Relaxed structures from a DFT study of S on Si's site at the Lomer edge dislocation in Si (Fd-3m)

They can include metastable forms and reference structures, such as a clean host or a free molecule. Learned potentials proposed many of the starting structures, and made any amorphous part.

The defect in the dipole's cell (SSi559), relaxed in r2SCAN:
560
Lattice="19.118 -19.3038 -1.9265 19.1181 19.3038 1.9234 0 0 15.3992" pbc="T T T"
Si 19.181 -17.246 -0.001
Si 21.204 -15.865 -0.002
Si 17.367 -15.839 -0.001
Si 15.889 -11.683 -0.001
Si 19.625 -11.739 -0.001
Si 23.468 -11.732 -0.002
Si 12.113 -11.568 -0.001
Si 25.449 -10.367 -0.002
Si 10.191 -10.289 0
Si 14.04 -10.304 -0.001
Si 17.779 -10.32 -0.001
Si 21.55 -10.344 -0.002
Si 8.273 -6.47 0
Si 12.115 -6.47 -0.001
Si 15.824 -6.312 -0.001
Si 19.532 -6.193 -0.002
Si 23.4 -6.16 -0.002
Si 27.352 -6.032 -0.003
Si 31.274 -6.033 -0.002
Si 10.194 -5.236 -0.001
Si 6.49 -5.02 0
Si 13.899 -5.021 -0.001
Si 17.578 -4.817 -0.002
Si 21.397 -4.804 -0.002
Si 25.295 -4.732 -0.002
Si 33.336 -4.738 -0.003
Si 29.313 -4.571 -0.004
Si 9.005 -1.241 -0.001
Si 11.388 -1.242 0
Si 5.409 -0.763 0
Si 14.983 -0.763 -0.001
Si 1.537 -0.707 0
Si 18.856 -0.706 0
Si 22.729 -0.664 0.001
Si 35.9 -0.666 -0.003
Si 31.971 -0.556 -0.007
Si 26.66 -0.525 0.013
Si 18.843 -18.592 1.924
Si 17.572 -14.486 1.924
Si 21.39 -14.495 1.923
Si 19.525 -13.106 1.923
Si 23.393 -13.135 1.922
Si 15.818 -12.994 1.924
Si 10.192 -9.009 1.925
Si 14.043 -9.016 1.922
Si 17.782 -8.983 1.923
Si 21.553 -8.952 1.923
Si 25.45 -8.931 1.922
Si 29.313 -8.925 1.922
Si 8.26 -7.745 1.924
Si 12.124 -7.746 1.924
Si 15.888 -7.627 1.923
Si 19.627 -7.561 1.923
Si 23.472 -7.564 1.923
Si 27.377 -7.479 1.922
Si 10.195 -3.99 1.924
Si 6.584 -3.719 1.925
Si 13.807 -3.719 1.924
Si 17.391 -3.46 1.923
Si 21.219 -3.434 1.923
Si 25.163 -3.331 1.922
Si 33.466 -3.341 1.922
Si 29.318 -3.109 1.922
Si 8.507 -2.475 1.924
Si 11.884 -2.476 1.924
Si 4.986 -2.097 1.925
Si 15.406 -2.097 1.923
Si 19.201 -2.051 1.923
Si 23.061 -2.018 1.923
Si 35.567 -2.02 1.922
Si 27.064 -1.883 1.922
Si 31.571 -1.893 1.922
Si 7.938 1.897 1.924
Si 12.457 1.897 1.924
Si 3.93 2.024 1.925
Si 16.468 2.025 1.924
Si 20.345 2.058 1.923
Si 24.145 2.088 1.924
Si 34.491 2.099 1.922
S 27.577 2.449 1.929
Si 30.99 2.426 1.923
Si 10.197 3.113 1.924
Si 6.04 3.344 1.924
Si 14.355 3.345 1.924
Si 18.314 3.44 1.923
Si 22.155 3.478 1.924
Si 32.893 3.731 1.923
Si 25.688 3.769 1.928
Si 29.266 3.904 1.924
Si 8.258 7.485 1.924
Si 12.132 7.485 1.924
Si 16.038 7.571 1.924
Si 19.878 7.565 1.924
Si 23.614 7.62 1.923
Si 27.376 7.755 1.923
Si 10.195 8.929 1.924
Si 14.058 8.936 1.924
Si 17.954 8.959 1.924
Si 21.724 8.984 1.923
Si 25.451 9.014 1.923
Si 23.681 12.996 1.923
Si 16.11 13.139 1.923
Si 19.975 13.111 1.924
Si 18.111 14.5 1.923
Si 21.927 14.49 1.923
Si 19.195 -17.248 3.849
Si 21.213 -15.865 3.848
Si 17.386 -15.841 3.849
Si 15.889 -11.681 3.848
Si 19.625 -11.738 3.848
Si 23.468 -11.731 3.847
Si 12.102 -11.586 3.833
Si 25.449 -10.367 3.847
Si 10.192 -10.291 3.849
Si 14.03 -10.314 3.838
Si 17.779 -10.319 3.848
Si 21.55 -10.344 3.847
Si 8.273 -6.47 3.85
Si 12.115 -6.47 3.849
Si 15.825 -6.312 3.847
Si 19.532 -6.193 3.848
Si 23.4 -6.16 3.847
Si 27.352 -6.032 3.847
Si 31.275 -6.033 3.846
Si 10.194 -5.236 3.849
Si 6.49 -5.02 3.849
Si 13.899 -5.022 3.848
Si 17.579 -4.817 3.848
Si 21.397 -4.804 3.848
Si 25.295 -4.732 3.847
Si 33.336 -4.738 3.847
Si 29.314 -4.571 3.848
Si 9.005 -1.242 3.849
Si 11.388 -1.242 3.849
Si 5.409 -0.763 3.85
Si 14.983 -0.763 3.848
Si 1.536 -0.707 3.849
Si 18.855 -0.708 3.848
Si 22.727 -0.665 3.847
Si 35.899 -0.666 3.846
Si 26.66 -0.523 3.831
Si 7.545 0.546 3.849
Si 12.847 0.546 3.849
Si 3.601 0.67 3.85
Si 16.792 0.67 3.848
Si 24.538 0.768 3.849
Si 34.088 0.766 3.847
Si 10.195 4.574 3.849
Si 6.168 4.742 3.849
Si 14.221 4.742 3.849
Si 18.114 4.808 3.848
Si 33.007 5.02 3.85
Si 29.262 5.187 3.842
Si 8.232 6.037 3.849
Si 12.158 6.037 3.848
Si 16.113 6.169 3.848
Si 19.976 6.199 3.848
Si 23.677 6.307 3.847
Si 31.197 6.432 3.824
Si 27.388 6.485 3.849
Si 17.954 10.35 3.849
Si 21.723 10.321 3.847
Si 25.455 10.296 3.85
Si 14.057 10.371 3.849
Si 16.036 11.737 3.849
Si 19.878 11.743 3.848
Si 23.611 11.684 3.848
Si 12.131 11.823 3.849
Si 22.117 15.846 3.848
Si 18.291 15.87 3.849
Si 20.308 17.253 3.848
Si 31.968 -0.555 3.851
Si 20.669 0.711 3.85
Si 30.516 1.237 3.875
Si 21.926 4.818 3.853
Si 25.618 5.031 3.869
Si 28.181 1.204 4
Si 18.847 -18.591 5.774
Si 17.578 -14.484 5.773
Si 21.394 -14.494 5.773
Si 19.53 -13.105 5.773
Si 23.396 -13.134 5.772
Si 15.825 -12.992 5.774
Si 10.194 -9.011 5.775
Si 14.04 -9.022 5.764
Si 17.781 -8.983 5.773
Si 21.552 -8.952 5.772
Si 25.45 -8.931 5.772
Si 29.313 -8.924 5.772
Si 8.261 -7.747 5.774
Si 12.125 -7.746 5.773
Si 15.885 -7.631 5.768
Si 19.627 -7.561 5.773
Si 23.471 -7.564 5.771
Si 27.377 -7.479 5.772
Si 10.195 -3.991 5.774
Si 6.584 -3.719 5.774
Si 13.808 -3.72 5.774
Si 17.392 -3.461 5.773
Si 21.221 -3.432 5.772
Si 25.177 -3.327 5.767
Si 33.461 -3.341 5.773
Si 29.315 -3.106 5.771
Si 8.507 -2.476 5.774
Si 11.885 -2.477 5.774
Si 4.986 -2.097 5.775
Si 15.406 -2.097 5.773
Si 19.202 -2.052 5.773
Si 23.063 -2.014 5.773
Si 35.567 -2.018 5.772
Si 27.075 -1.867 5.768
Si 31.563 -1.897 5.777
Si 7.939 1.897 5.774
Si 12.452 1.896 5.774
Si 3.936 2.023 5.774
Si 16.453 2.023 5.773
Si 20.309 2.053 5.774
Si 24.099 2.096 5.778
Si 34.518 2.099 5.773
Si 27.627 2.492 5.821
Si 30.995 2.479 5.786
Si 10.195 3.112 5.774
Si 6.043 3.344 5.774
Si 14.347 3.344 5.773
Si 18.293 3.439 5.773
Si 22.115 3.463 5.776
Si 25.695 3.719 5.786
Si 32.92 3.721 5.776
Si 29.314 3.998 5.795
Si 8.258 7.485 5.774
Si 12.131 7.485 5.773
Si 16.038 7.571 5.773
Si 19.878 7.566 5.773
Si 23.612 7.623 5.774
Si 27.381 7.749 5.781
Si 10.195 8.929 5.773
Si 14.058 8.936 5.773
Si 17.954 8.96 5.773
Si 21.722 8.986 5.772
Si 25.454 9.009 5.773
Si 23.68 12.997 5.773
Si 16.11 13.139 5.774
Si 19.975 13.11 5.773
Si 18.111 14.499 5.773
Si 21.927 14.49 5.773
Si 19.198 -17.247 7.698
Si 21.215 -15.865 7.698
Si 17.388 -15.84 7.698
Si 15.893 -11.679 7.699
Si 19.629 -11.737 7.698
Si 23.47 -11.731 7.697
Si 12.126 -11.553 7.699
Si 25.45 -10.367 7.697
Si 10.192 -10.292 7.7
Si 14.049 -10.292 7.699
Si 17.783 -10.317 7.699
Si 21.553 -10.342 7.698
Si 8.274 -6.472 7.7
Si 12.116 -6.472 7.699
Si 15.82 -6.32 7.698
Si 19.532 -6.193 7.697
Si 23.401 -6.159 7.694
Si 27.352 -6.032 7.697
Si 31.274 -6.032 7.696
Si 10.195 -5.238 7.699
Si 6.491 -5.022 7.699
Si 13.899 -5.023 7.698
Si 17.575 -4.823 7.697
Si 21.398 -4.803 7.697
Si 25.296 -4.732 7.694
Si 33.337 -4.738 7.698
Si 29.313 -4.57 7.696
Si 9.005 -1.242 7.699
Si 11.387 -1.243 7.699
Si 5.411 -0.764 7.699
Si 14.98 -0.764 7.698
Si 1.539 -0.708 7.699
Si 18.849 -0.709 7.698
Si 22.721 -0.665 7.699
Si 35.903 -0.665 7.697
Si 26.659 -0.537 7.702
Si 31.962 -0.543 7.698
Si 7.546 0.546 7.699
Si 12.845 0.546 7.698
Si 3.603 0.67 7.7
Si 16.787 0.67 7.698
Si 20.66 0.71 7.698
Si 24.53 0.766 7.705
Si 34.094 0.767 7.699
Si 28.129 1.235 7.71
Si 30.5 1.241 7.702
Si 10.195 4.574 7.699
Si 6.17 4.743 7.699
Si 14.219 4.742 7.698
Si 18.11 4.809 7.698
Si 21.922 4.819 7.699
Si 25.602 5.028 7.705
Si 33.016 5.025 7.699
Si 29.311 5.242 7.715
Si 8.232 6.037 7.699
Si 12.157 6.037 7.698
Si 16.11 6.17 7.698
Si 19.973 6.199 7.698
Si 23.675 6.312 7.7
Si 27.388 6.471 7.702
Si 31.231 6.472 7.701
Si 17.954 10.35 7.698
Si 21.723 10.322 7.697
Si 25.456 10.295 7.698
Si 14.057 10.371 7.698
Si 16.036 11.736 7.698
Si 19.878 11.743 7.698
Si 23.612 11.683 7.697
Si 12.131 11.824 7.698
Si 22.117 15.846 7.698
Si 18.29 15.87 7.698
Si 20.307 17.253 7.698
Si 18.847 -18.591 9.623
Si 17.578 -14.484 9.623
Si 21.394 -14.494 9.623
Si 19.53 -13.105 9.623
Si 23.396 -13.134 9.622
Si 15.825 -12.992 9.623
Si 10.194 -9.011 9.624
Si 14.04 -9.021 9.634
Si 17.782 -8.982 9.624
Si 21.554 -8.95 9.623
Si 25.45 -8.93 9.622
Si 29.312 -8.925 9.622
Si 8.261 -7.747 9.626
Si 12.125 -7.746 9.625
Si 15.886 -7.63 9.629
Si 19.628 -7.559 9.623
Si 23.473 -7.56 9.622
Si 27.376 -7.479 9.622
Si 10.195 -3.991 9.623
Si 6.584 -3.72 9.624
Si 13.807 -3.721 9.623
Si 17.389 -3.463 9.622
Si 21.218 -3.435 9.623
Si 25.161 -3.341 9.622
Si 33.464 -3.34 9.622
Si 29.313 -3.109 9.622
Si 8.507 -2.476 9.623
Si 11.884 -2.477 9.624
Si 4.987 -2.097 9.624
Si 15.404 -2.098 9.623
Si 19.199 -2.054 9.622
Si 23.059 -2.019 9.623
Si 35.568 -2.019 9.621
Si 27.053 -1.893 9.622
Si 31.569 -1.893 9.622
Si 7.94 1.897 9.624
Si 12.451 1.896 9.623
Si 3.938 2.023 9.624
Si 16.451 2.023 9.623
Si 20.306 2.054 9.623
Si 24.099 2.101 9.623
Si 34.52 2.101 9.622
Si 27.611 2.471 9.619
Si 31.005 2.473 9.622
Si 10.195 3.112 9.623
Si 6.044 3.345 9.624
Si 14.345 3.344 9.623
Si 18.292 3.439 9.623
Si 22.113 3.464 9.623
Si 25.695 3.722 9.623
Si 32.922 3.724 9.622
Si 29.306 3.977 9.622
Si 8.258 7.486 9.624
Si 12.131 7.485 9.623
Si 16.036 7.572 9.623
Si 19.876 7.566 9.623
Si 23.609 7.626 9.623
Si 27.377 7.75 9.623
Si 10.195 8.929 9.623
Si 14.057 8.937 9.623
Si 17.953 8.959 9.623
Si 21.72 8.987 9.623
Si 25.453 9.012 9.623
Si 23.681 12.995 9.623
Si 16.11 13.139 9.623
Si 19.976 13.11 9.623
Si 18.111 14.499 9.623
Si 21.928 14.489 9.623
Si 19.195 -17.248 11.548
Si 21.213 -15.865 11.547
Si 17.386 -15.841 11.547
Si 15.889 -11.682 11.549
Si 19.626 -11.738 11.548
Si 23.468 -11.731 11.548
Si 25.449 -10.367 11.547
Si 10.192 -10.292 11.55
Si 17.779 -10.318 11.549
Si 21.551 -10.343 11.547
Si 8.273 -6.47 11.549
Si 12.115 -6.47 11.549
Si 19.533 -6.192 11.549
Si 23.401 -6.159 11.55
Si 27.352 -6.032 11.547
Si 31.274 -6.032 11.548
Si 10.194 -5.236 11.549
Si 6.49 -5.02 11.549
Si 13.899 -5.021 11.549
Si 17.579 -4.817 11.549
Si 21.398 -4.803 11.549
Si 25.296 -4.733 11.55
Si 33.337 -4.738 11.546
Si 29.313 -4.57 11.548
Si 9.005 -1.242 11.548
Si 11.387 -1.243 11.549
Si 5.411 -0.764 11.549
Si 14.98 -0.764 11.548
Si 1.539 -0.708 11.549
Si 18.849 -0.71 11.547
Si 22.721 -0.665 11.548
Si 35.903 -0.665 11.546
Si 26.659 -0.537 11.542
Si 31.962 -0.543 11.546
Si 7.546 0.546 11.549
Si 12.845 0.546 11.548
Si 3.603 0.67 11.549
Si 16.787 0.67 11.547
Si 20.66 0.71 11.547
Si 24.53 0.766 11.541
Si 34.094 0.767 11.545
Si 28.129 1.235 11.528
Si 30.5 1.241 11.542
Si 10.195 4.574 11.549
Si 6.17 4.743 11.549
Si 14.219 4.742 11.548
Si 18.11 4.809 11.548
Si 21.923 4.819 11.548
Si 25.602 5.026 11.542
Si 33.016 5.025 11.545
Si 29.311 5.24 11.531
Si 8.232 6.038 11.549
Si 12.157 6.037 11.549
Si 16.11 6.17 11.548
Si 19.973 6.198 11.548
Si 23.675 6.311 11.547
Si 27.389 6.47 11.544
Si 31.231 6.471 11.544
Si 17.954 10.35 11.548
Si 21.723 10.321 11.549
Si 25.455 10.295 11.549
Si 14.056 10.372 11.548
Si 16.036 11.737 11.548
Si 19.878 11.743 11.549
Si 23.612 11.683 11.549
Si 12.13 11.824 11.549
Si 22.118 15.846 11.548
Si 18.292 15.869 11.548
Si 20.308 17.252 11.548
Si 12.102 -11.587 11.565
Si 14.03 -10.315 11.56
Si 15.825 -6.311 11.55
Si 27.628 2.489 13.419
Si 29.314 3.996 13.45
Si 18.843 -18.592 13.472
Si 17.572 -14.486 13.472
Si 21.39 -14.495 13.473
Si 19.525 -13.106 13.473
Si 23.393 -13.135 13.472
Si 15.817 -12.995 13.473
Si 10.192 -9.01 13.473
Si 14.043 -9.016 13.475
Si 17.781 -8.983 13.474
Si 21.552 -8.952 13.473
Si 25.45 -8.931 13.472
Si 29.313 -8.924 13.472
Si 8.26 -7.745 13.474
Si 12.124 -7.746 13.474
Si 15.888 -7.627 13.474
Si 19.627 -7.561 13.473
Si 23.472 -7.564 13.473
Si 27.376 -7.479 13.472
Si 10.195 -3.99 13.474
Si 6.584 -3.718 13.474
Si 13.808 -3.719 13.474
Si 17.393 -3.458 13.474
Si 21.221 -3.431 13.474
Si 25.177 -3.328 13.476
Si 33.46 -3.341 13.47
Si 29.315 -3.106 13.473
Si 8.507 -2.475 13.474
Si 11.885 -2.476 13.474
Si 4.986 -2.096 13.474
Si 15.406 -2.096 13.473
Si 19.203 -2.05 13.474
Si 23.064 -2.013 13.473
Si 35.566 -2.018 13.471
Si 27.074 -1.868 13.476
Si 31.562 -1.897 13.466
Si 7.939 1.897 13.474
Si 12.452 1.896 13.473
Si 3.936 2.023 13.474
Si 16.454 2.023 13.473
Si 20.309 2.053 13.471
Si 24.1 2.096 13.469
Si 34.518 2.098 13.471
Si 30.996 2.479 13.458
Si 10.195 3.112 13.474
Si 6.043 3.344 13.474
Si 14.347 3.344 13.473
Si 18.294 3.439 13.472
Si 22.116 3.462 13.47
Si 25.697 3.717 13.462
Si 32.92 3.721 13.468
Si 8.258 7.486 13.474
Si 12.131 7.485 13.474
Si 16.037 7.572 13.473
Si 19.878 7.566 13.473
Si 23.613 7.621 13.473
Si 27.381 7.748 13.466
Si 10.195 8.929 13.474
Si 14.058 8.936 13.473
Si 17.954 8.96 13.473
Si 21.723 8.985 13.474
Si 25.455 9.009 13.473
Si 23.68 12.997 13.473
Si 16.11 13.139 13.473
Si 19.975 13.111 13.474
Si 18.111 14.499 13.473
Si 21.927 14.49 13.473
Si 28.19 1.19 15.226
Si 7.545 0.547 15.399
Si 12.847 0.546 15.398
Si 3.601 0.67 15.399
Si 16.792 0.671 15.398
Si 20.67 0.712 15.395
Si 24.541 0.768 15.398
Si 34.09 0.765 15.397
Si 30.519 1.235 15.368
Si 10.195 4.574 15.398
Si 6.168 4.742 15.399
Si 14.221 4.741 15.398
Si 18.115 4.808 15.398
Si 21.926 4.818 15.393
Si 25.621 5.027 15.381
Si 33.007 5.019 15.395
Si 29.26 5.184 15.404
Si 8.232 6.037 15.398
Si 12.158 6.037 15.399
Si 16.113 6.169 15.398
Si 19.976 6.199 15.398
Si 23.679 6.304 15.4
Si 31.196 6.43 15.421
Si 27.388 6.484 15.397
Si 17.954 10.35 15.398
Si 21.723 10.321 15.398
Si 25.455 10.296 15.396
Si 14.057 10.371 15.399
Si 16.036 11.736 15.398
Si 19.878 11.743 15.399
Si 23.611 11.684 15.397
Si 12.131 11.824 15.399
Si 22.117 15.846 15.398
Si 18.29 15.871 15.398
Si 20.307 17.253 15.398
